{"formula": "Si(001)-(2×1) with SB steps having rebonded edges and H passivation away from the reaction site", "case": "reaction Br* + H* → HBr(g) (recombinative desorption) at two neighbouring rebonded atoms at a step's foot (Si-Br and Si-H), slab model with a 4.73 nm² lateral cell", "xc": "HSE06-D3(BJ)//r2SCAN+rVV10", "remark": "r2SCAN+rVV10 missed its lab check on barriers; no saddle was found", "Ea [eV]": 3.28}
{"formula": "a-SiO2 slab with 4.1 surface OH per nm²", "case": "reaction C4H10O3P* + H* → BuPO3H2 at a full inhibitor layer of butylphosphonic acid (bound by BuPO3H2 + OH* → PC4H10O3* + H2O; 3.4 per nm²), 1.45 nm² of surface per supercell", "xc": "optB88-vdW//r2SCAN+rVV10", "remark": "r2SCAN+rVV10 missed its lab check on layers' densities and losses; one patch of a glass that a learned potential made; the slab has a lower form", "Ea [eV]": 2.03}